With r2SCAN meta-GGA, we obtain for Ba2ZnTeO6 in C2/m (temperature: 300) a max. principal κL (300 K, BTE, r2SCAN) of 1.44 W/mK, a lattice thermal conductivity along the least conductive direction at 300 K (BTE, r2SCAN) of 1.13 W/mK, a κL anisotropy (max/min) at 300 K from the r²SCAN phonon BTE of 1.28, a Tr(κL)/3 of the isotopically pure material at 300 K (BTE, r2SCAN functional) of 1.31 W/mK, a mean relative phonon linewidth at 300 K (r2SCAN) of 5.3 % and an off-diagonal share of κ_lat at 300 K with the r2SCAN meta-GGA of 33 %. With DFT (PBEsol), we obtain for Ta4FeP in P4/mcc a net magnetic moment μ of 0.00 μ_B/atom. With r2SCAN meta-GGA, we obtain for VGa3 in I4/mmm a net magnetic moment μ of 0.00 μ_B/atom. With the learned potential PET-MAD, at its own relaxed structure and not DFT's, we obtain for Li2MgIn2 in P4/mbm a mean atomic volume of the MLFF-optimized structure of 20.80 Å^3/atom, a MLIP formation energy (MLIP-relaxed structures) of -0.228 eV atom⁻¹ and a formation energy with respect to competing phases, with relaxations and energies from the same ML interatomic potential of 85 meV/atom. Calculations on Ga2BrF in I-4m2 with HSE06+D3 yield an E_form of -0.96 eV atom⁻¹. Calculations on CsTi2NTe2 in P4/mmm with r2SCAN+rVV10 yield an E_form of -1.29 eV atom⁻¹. Calculations on Pd5HgIn4 in R-3m with r2SCAN meta-GGA yield a spectral width of the hyperbolic region of 0.00 eV, a chroma √(a*² + b*²) of 17, a L* of 70, a red–green coordinate a* of 17, a color coordinate b* of -2 and a lowest principal plasma energy of 7.13 eV. With the Bethe-Salpeter equation (on r2SCAN's bands, from G0W0's gap), we obtain for Na3AsO2S2 in Cm (gap: G0W0) a calculated excitation energy of the lowest bright exciton (using the G0W0 quasiparticle gap) of 4.82 eV. With r2SCAN meta-GGA, we obtain for Cs3Na2TaO5 in C2/c a volumetric mass density of 5.34 g/cm³, a decomposition energy ΔEd (compound minus competing phases) of 43 meV/atom and a crystal binding energy relative to isolated atoms of 4.49 eV atom⁻¹. Calculations on ThTe2Br2 in C2/m with HSE06 hybrid DFT yield a calculated smallest direct gap of 1.13 eV. Calculations on K2O2 in Immm with r2SCAN meta-GGA yield a net magnetic moment μ of 0.00 μ_B/atom. With r2SCAN+rVV10, we obtain for YSc2Se3Cl3 in P2/c a m*_DOS,e of 4.02 mₑ, a m*e along the lightest axis of 1.43 mₑ, an electron effective mass in the heaviest direction of 2.68 mₑ, an energy separation to the next conduction band at the CBM of 0.03 eV, a hole DOS mass of 1.49 mₑ and a mh* along the lightest direction of 0.32 mₑ. With r2SCAN meta-GGA, we obtain for LiZn2 in I41/amd a spectral width of the hyperbolic region of 0.00 eV, a chroma √(a*² + b*²) of 2, a L* of 86, a red–green coordinate a* of 0.00, a color coordinate b* of -2 and a lowest principal plasma energy of 7.16 eV. Calculations on Li2LaAl4 in R-3m with r2SCAN meta-GGA yield an E_form of -0.32 eV atom⁻¹. With r2SCAN meta-GGA, we obtain for ZrV2H3 in R-3 an atomic volume of 9.4 Å^3/atom. Calculations on SbPoCl in P63mc with HSE06+D3 yield a calculated smallest direct gap of 0.61 eV, a volumetric mass density of 6.74 g/cm³ and a decomposition energy ΔEd (compound minus competing phases) of 18 meV/atom.